Simulation summary

## Na2RaSnSe4 [I-42m]
MS-PBEl results
remark: doubtful
harmonic average of the effective mass of holes over crystal directions: 1.190 mₑ

## monoclinic ordered CdS₀.₂Te₀.₃Se₀.₅ [Pm]
r2SCAN results
harmonic average of the effective mass of holes over crystal directions: 0.264 mₑ
excess enthalpy over a mechanical mixture of Cm Cd₅STe₄ and Cm Cd₅SSe₄: 8.518 meV per atom

## triclinic ordered Sr₀.₅Ca₀.₅AgO₂ [P1̄]
r2SCAN results
harmonic average of the effective mass of holes over crystal directions: 0.746 mₑ
GH: 41.12 GPa
Young's modulus E in the Hill approximation: 108.3 GPa
excess enthalpy over a mechanical mixture of C2/m SrAgO₂ and C2/m CaAgO₂: 4.633 meV per atom
Poisson's ratio (Hill): 0.317
longitudinal sound speed in the polycrystalline material: 5.111 km/s

## rhombohedral sodium mercury fluoride NaHgF₃ [R3c]
r2SCAN results
remark: doubtful
harmonic average of the effective mass of holes over crystal directions: 2.797 mₑ